DFT results

| Compound | System | Method | Remark | Result |
|---|---|---|---|---|
| Ru_5 cluster adsorbed on Ru(0001) | lowest heaped or upright form | r2SCAN+rVV10 | - | shortest Ru-Ru distance within the cluster 2.41 Å; shortest distance to a surface Ru atom 2.44 Å; net Bader charge on the cluster 0.14 e; net Hirshfeld spin moment on the cluster 3.8 μB; adhesion energy against the free cluster frozen in this shape (positive if bound) 13.24 eV |
| Si atom at the Σ3 twist boundary on the (110) plane of bcc Mo | substituting on the most open Mo site, one solute atom per 0.84 nm² | r2SCAN meta-GGA | this method missed its lab check | segregation energy from a substitutional site in bulk Mo (negative if bound) 0.09 eV |
| beta-gallium oxide | Va_O–Va_O, on the O site with 3 Ga neighbours at a mean 1.91 Å and the O site with 3 Ga neighbours at a mean 1.87 Å, net spin 1 μB at charge +1 and 0 μB at charge 0, in a metastable form at charge 0 | HSE06 hybrid DFT | one charge is never the lowest (negative U); such barriers missed their lab check, and real ones can be far lower | classical capture barrier from the configuration-coordinate curves (electron capture at charge +1) 0.01 eV; Marcus capture barrier (electron capture at charge +1) 0.01 eV |
| dissociation of CHNH* into HCN* and H* on the Si-terminated TiSi(210) surface (lattice parameters b < c < a) | - | optB88-vdW//rev-vdW-DF2 | the same calculation in rev-vdW-DF2 missed its lab check | activation barrier from the adsorbed reactant 1.34 eV |